Calculated properties

r2SCAN+rVV10 with HSE06 band edges run on orthorhombic Si2CN4(100) covered by tetragonal ZrSiSe(001) (remark: this method failed a lab check: a barrier's change between two metals on one substrate) finished: n-type Schottky barrier = 2.98 eV, p-type Schottky barrier = 2.79 eV